Simulation summary

We ran r²SCAN on a Ga atom (bonded to 5 O; 3.81 Å from the defect) at an O vacancy holding two H (charge +2; as one H on metal and a hydroxyl; the missing O was bonded to 2 In and 1 Ga; nearest metals Ga at 1.9 Å, In at 2.7 Å, Ga at 3.0 Å, Ga at 3.2 Å and In at 3.4 Å) in a-In-Ga-O (cation ratio In:Ga = 1:2) (remark: such values missed their lab check; a learned potential made the glass) and found that its C_Q (e²qQ/h) of ⁷¹Ga is 16.1 MHz and its η (EFG) is 0.33.